Computed values

## Lu3SCl7 (space group P3m1)
HSE06+D3 results
energy of formation: -2.45 eV per atom

## Ca2Ga2Sb (space group R-3m)
r²SCAN results
energy of formation: -0.75 eV per atom

## ZnAl2SiSe2 (space group I-4m2)
r2SCAN+rVV10 results
energy of formation: -0.50 eV per atom

## Cs2InF5 (space group Cmmm)
r²SCAN results
energy of formation: -2.95 eV per atom

## CaLu2H4O2 (space group Imm2)
r²SCAN results
energy of formation: -1.84 eV per atom

## PdPb2 (space group Pa-3)
GGA-PBE results
energy of formation: -0.11 eV per atom

## BiGeI (space group R-3m)
rev-vdW-DF2 results
energy of formation: -0.04 eV per atom

## ThSnTe (space group P4/nmm)
r2SCAN+rVV10 results
energy of formation: -1.16 eV per atom

## AgYTe2 (space group P-421m)
GGA-PBE results
energy of formation: -0.93 eV per atom

## PbIn2Se4 (space group Cccm)
r2SCAN+rVV10 results
energy of formation: -0.66 eV per atom

## Sr8Cu3In4N5 (space group Immm)
r2SCAN+rVV10 results
energy of formation: -0.66 eV per atom

## KTlO (space group Pnma)
r²SCAN results
energy of formation: -1.07 eV per atom